[GW (G0W0@HSE06)] Au3NbSeTe3 (R3m, No. 160): calculated E_g (direct) = 1.986 eV